DFT results

GaIn<sub>2</sub>MnO<sub>6</sub> (space group #1)
functional: HSE06
maximum absolute site-projected moment within Mn spheres: 3.34 μB

VNaH<sub>3</sub>BP<sub>2</sub>O<sub>10</sub> (space group #15)
functional: HSE06
maximum absolute site-projected moment within V spheres: 1.56 μB

WCs<sub>3</sub>F<sub>8</sub> (space group #121)
functional: HSE06
maximum absolute site-projected moment within W spheres: 0.51 μB

Rb4KHg3F12 (rubidium potassium mercury fluoride) (space group Im-3m)
functional: HSE06
maximum absolute site-projected moment within Hg spheres: 0.12 μB

Ga<sub>2</sub>MgBiO<sub>6</sub> (space group #15)
functional: HSE06
maximum absolute site-projected moment within O spheres: 0.23 μB
maximum absolute site-projected moment within Bi spheres: 0.11 μB

FeTi<sub>3</sub>Sn<sub>2</sub>P<sub>6</sub>O<sub>24</sub> (space group #1)
functional: HSE06
maximum absolute site-projected moment within Fe spheres: 3.44 μB

CdAc<sub>3</sub>K<sub>4</sub>O<sub>8</sub> (space group #12)
functional: HSE06
maximum absolute site-projected moment within O spheres: 0.25 μB

FeF<sub>2</sub> (space group #61)
functional: HSE06
maximum absolute site-projected moment within Fe spheres: 3.48 μB
expt.: FeF2 (P42/mnm): ordered moment = 4 μB (for Fe, 23 K)

NiTe (space group #129)
functional: HSE06
maximum absolute site-projected moment within Ni spheres: 0.62 μB

PdPtSbO6 (space group C2/c)
functional: HSE06
maximum absolute site-projected moment within Pd spheres: 0.62 μB

InBa<sub>2</sub>Li<sub>4</sub>Sb<sub>3</sub> (space group #115)
functional: HSE06
maximum absolute site-projected moment within In spheres: 0.13 μB

V<sub>2</sub>PaK<sub>2</sub>O<sub>7</sub> (space group #12)
functional: HSE06
maximum absolute site-projected moment within V spheres: 1.07 μB

Co<sub>5</sub>NiO<sub>12</sub> (space group #2)
functional: HSE06
maximum absolute site-projected moment within Co spheres: 1.03 μB

MnCaSr<sub>3</sub>O<sub>6</sub> (space group #167)
functional: HSE06
maximum absolute site-projected moment within Mn spheres: 2.70 μB

CuI<sub>2</sub>O<sub>6</sub> (space group #11)
functional: HSE06
maximum absolute site-projected moment within Cu spheres: 0.77 μB

Zn<sub>3</sub>Mn<sub>3</sub>As<sub>4</sub>O<sub>16</sub> (space group #14)
functional: HSE06
maximum absolute site-projected moment within Mn spheres: 4.19 μB